Computed values

Cs₃Ca₂Br₇ [I4/mmm] | HSE06 hybrid DFT | theoretical band gap: 5.63 eV
BaSrHf₂O₆ [Cmcm] | r2SCAN meta-GGA | formation energy: -3.64 eV per atom